First-principles data

PET-OMat-S (machine-learned potential) run on Al₂NP (space group P3m1) (remark: without LO-TO splitting) finished: highest Γ-point phonon frequency = 626 cm^-1